formula  symmetry  case  method  remark  result
SiS₂  P2₁/c  -  RS-DDH  -  theoretical widest gap near the Fermi level 4.775 eV; theoretical gap between filled and empty levels 4.775 eV
SrBiAs  Cmcm  -  LDA  doubtful  density of states within about 0.4 eV of the Fermi level 0.369 states/eV per atom
HfCrPt₆  P4/mmm  neutral Cr_Pt (next to 4 Hf and 8 Pt), 32-atom cell, from the pure elements  PET-OMat-S (machine-learned potential)  -  formation energy 1.21 eV
rutile-type RuO₂  -  Mo_Ru, 1 in 8  r2SCAN  -  lattice constant a 4.527 Å; lattice constant c 3.081 Å; mean distance from the doped site to its 6 nearest neighbours 1.936 Å; change in volume per atom 1.272 %
Li₃PrSb₂  P3̄m1  -  LDA  -  density of states within about 0.2 eV of the Fermi level 2.446 states/eV per atom; spin polarisation near the Fermi level 94.26 %; largest spin moment on one atom 2.453 μB
NbSn2PtSe8  P2/m  -  SCAN+rVV10  -  formation energy -0.46 eV per atom
Sc₅Si₂Te  Fmmm  neutral Te_Sc (9-fold site), 32-atom cell  HSE06  -  density of states within about 0.4 eV of the Fermi level 0.773 states/eV per atom
LaAu₂GaSi(100) surface  P4/nmm  4.3 Å film  r2SCAN  -  density of states within about 0.2 eV of the Fermi level 0.728 states/eV per atom
Rb₂MgFeH₆  P3̄m1  neutral Feᵢ, 60-atom cell  r²SCAN+rVV10  -  theoretical widest gap near the Fermi level 0.725 eV; theoretical gap between filled and empty levels 0.138 eV
FeCoHfSi₂  I4̄m2  -  PBEsol  -  density of states within about 0.4 eV of the Fermi level 0.569 states/eV per atom
MgSn₂O₃  C2/m  -  HSE06  -  theoretical band gap 2.37 eV
NbIr4Al5  P4/mmm  (110) surface, 6.3 Å film  optB88-vdW  -  work function 5.09 eV
MgSc₃Pd₂(110) surface  P4/mmm  7.1 Å film  HSE06  doubtful: it includes the strain energy of another functional's geometry  surface energy 1.24 J/m²
HfTi₃Mo₄C₈  P2/m  -  r2SCAN  -  density of states within about 0.4 eV of the Fermi level 0.320 states/eV per atom
Hf₂Zr₆CN₇  P1̄  Ti_Zr (site 3 of 3), 1 in 12  HSE06  -  density of states within about 0.4 eV of the Fermi level 0.269 states/eV per atom
Au₈Ag(110) surface  I4/mmm  12.2 Å film  LDA  doubtful: it includes the strain energy of another functional's geometry  surface energy 1.58 J/m²